First-principles data

r2SCAN+rVV10 run on polar o-HfO2 with 3.12% of the cations replaced by C, cell relaxed to zero stress, single Hf31CO64 SQS, all units switched together through Pbcm, oxygen penetrating the cation planes (remark: this method missed its lab check; real films switch at far lower fields) finished: intrinsic switching field from the maximum slope of the energy path, forward = 22.5 MV/cm, ideal coercive field from the steepest point of the switching energy profile, backward = 31.2 MV/cm
PBE0-D3(BJ)//ωB97X-D3(BJ) run on gas-phase dissociative ionization e⁻ + SnH2Me2 → SnH2Me⁺ + CH3 + 2 e⁻ (remark: not checked against measurements) finished: thermochemical onset at 0 K = 9.97 eV